DFT results

When neutral V_Zn (site 3 of 3) in magnesium zinc oxide (MgZnO2) (P3m1, No. 156) (vs. pure elements, 48 atoms/cell) is calculated with AM05 (remark: doubtful: it includes the strain energy of another functional's geometry), the energy of formation is 4.71 eV.

When As_Ge in Ti4GeC3 (P-43m, No. 215) (sublattice concentration 1/4) is calculated with r2SCAN+rVV10 (remark: doubtful: it includes the strain energy of another functional's geometry), the substitution energy is -2.09 eV.

We ran PET-OMAD-S (machine-learned potential) on the (10-10) surface of Na-Ag-Sn compound Na2AgSn (P63/mmc, No. 194) (slab thickness = 4.2 Å) and found that its surface energy per unit area is 0.54 J m⁻².

When SnGeSi2O8 (Pmmm, No. 47) is calculated with DFT (PBEsol), the length of lattice vector a is 2.870 Å, the unit-cell parameter b is 6.191 Å and the c-axis length is 6.297 Å.

We ran LAK on Ge2Si3C3Sn2 (P3m1) and found that its mean density of states in a window of roughly ±0.4 eV centred on E_F is 0.060 states/eV per atom.

We ran PET-MAD-S 1.6 (machine-learned potential) on the (001) surface of TiMo (P21/m) (20.2 Å film) and found that its surface energy per unit area is 2.65 J m⁻².

When a (001)-oriented B1 yttrium nitride surface (slab thickness = 22.1 Å) is calculated with DFT (r2SCAN), the E_vac − E_VBM is 3.35 eV.

When the (11-20) surface of titanium chromium carbide (TiCrC2) (R-3m, No. 166) (slab thickness = 4.4 Å) is calculated with DFT (PBEsol) (remark: doubtful), the surface energy per unit area is 3.26 J m⁻².

When neutral V_Hf in HZO (HfZrO4) (Cmmm, No. 65) (24-atom supercell) is calculated with DFT (PBE), the average outward displacement of the defect's nearest neighbors is 0.253 Å and the maximum host-atom displacement is 0.597 Å.

When the (11-20) surface of sodium tantalate (NaTaO3) (R3c, No. 161) (slab thickness = 8.2 Å) is calculated with DFT (PBEsol), the E_vac − E_VBM is 6.54 eV.

When a nanosheet of Bi2InSbTe6 (Pm, No. 6) (thickness of 2 layers) is calculated with PBE+D3(BJ) (remark: doubtful), the E_vac − E_CBM is 5.05 eV.

We ran DFT (PBEsol) on As_Ge (next to 3 Ge and 1 Si) in Ge5SiC2 (P3m1, No. 156) (sublattice concentration 1/20) and found that its mean density of states in a window of roughly ±0.4 eV centred on E_F is 0.176 states/eV per atom.

When In2AlP2As (Imm2) is calculated with PET-OMat-S+D3(BJ) (machine-learned potential), the cell volume per atom is 24.5 A^3/atom.

When Nb6SiC2N3 (Amm2) is calculated with optB88-vdW, the mean density of states in a window of roughly ±0.4 eV centred on E_F is 0.522 states/eV per atom.

When the (010) surface of titanium orthosilicate (TiSiO4) (Cmmm, No. 65) (slab thickness = 15.6 Å) is calculated with SCAN, the E_vac − E_VBM is 7.84 eV.

We ran DFT (PBEsol) on Bi_Se in Zn2SeTe (R3m, No. 160) (25% Bi doping) and found that its calculated gap between the highest occupied and lowest unoccupied levels is 0.000 eV.

When neutral V_Cd (next to 1 S and 3 Se) in Cd2HgS2Se (P3m1, No. 156) (vs. pure elements, 24 atoms/cell) is calculated with SevenNet-0 (machine-learned potential), the energy of formation is 2.82 eV.

We ran DFT (PBEsol) on neutral O_i in manganese sulfide (MnS) (R-3m, No. 166) (28-atom supercell) and found that its maximum host-atom displacement is 0.682 Å.

We ran PET-OMAD-S (machine-learned potential) on the (110) surface of molybdenum arsenide (Mo5As4) (I4/m, No. 87) (slab thickness = 20.3 Å) and found that its surface energy per unit area is 1.05 J m⁻².

When a (11-20)-oriented RbTiPBr2 surface (P-6m2, No. 187) (slab thickness = 8.4 Å) is calculated with DFT (r2SCAN) (remark: doubtful: it includes the strain energy of another functional's geometry), the surface energy per unit area is -0.09 J m⁻².

We ran DFT (PBEsol) on the (11-20) surface of zinc germanium nitride (ZnGeN2) (R3m, No. 160) (slab thickness = 6.4 Å) and found that its E_vac − E_CBM is 4.87 eV.

We ran DFT (PBEsol) on NaLi3C2O6 (C2/m, No. 12) (remark: doubtful) and found that its reciprocal of the direction-averaged inverse hole effective mass is 3.359 m_e.

When W3MoS4Te3Se (Pm, No. 6) is calculated with DFT-LDA, the CBM effective mass is 0.54 m_e.

We ran optB88-vdW on Ga substituting for Si (10-fold site) in Ta5Si3 (Fmmm) (1 in 12) and found that its mean density of states in a window of roughly ±0.4 eV centred on E_F is 0.321 states/eV per atom.